Crystal & Space group & System & Method & Work function [eV] \\
\hline
Ca2CuZn2P3 & P63/mmc & (10-12) surface, ending in half a plane of Ca over Cu (out of CuP2), 2 P (out of CuP2), Zn, half a plane of Ca and Zn & DFT-r2SCAN & 2.9 \\
IrGe(001) & Pnma & top layer Ge, then Ir & DFT-r2SCAN & 4.7 \\
LaAlSi$_{2}$(10$\bar{1}$1) & P$\bar{3}$m1 & top layer Si, then Al & DFT-r2SCAN & 3.6 \\
La$_{3}$Pd$_{4}$Zn$_{4}$(001) & Immm & top layer LaPd$_{2}$, then La & DFT-r2SCAN & 3.5 \\
L21 Pd$_{2}$TiIn(111) & - & top layer a half layer of Pd, then In & DFT-r2SCAN & 4.0 \\
BaPt$_{2}$O$_{6}$(0001) & P$\bar{3}$1m & top layer a half layer of Ba, then 3 O & DFT-r2SCAN & 3.2 \\
SmPdGa & Pnma & (101) surface, ending in Sm over Pd, Sm and Ga & DFT-r2SCAN & 3.0 \\
CeCr4Al8 & I4/mmm & (110) surface, ending in half a plane of Cr over 2 Al & DFT-r2SCAN & 4.2 \\
Sr8AuN4 & #166 & (0001) surface, 4 Sr termination above 4 N & r2SCAN+rVV10 & 3.4 \\
Zr4CuSi4 & C2/m & (001) surface, ending in ZrSi over ZrSi and Cu & DFT-r2SCAN & 3.6 \\
CaZnSi & P63/mmc & (0001) surface, ending in Ca over ZnSi & DFT-r2SCAN & 3.2 \\
Sc$_{5}$As$_{4}$Se(011) & Immm & top layer Se, then Sc & DFT-r2SCAN & 4.7 \\